- AlCo3Mn2 (space group Cmmm), (131)-oriented surface: DFT-r2SCAN work function Φ 4.62 eV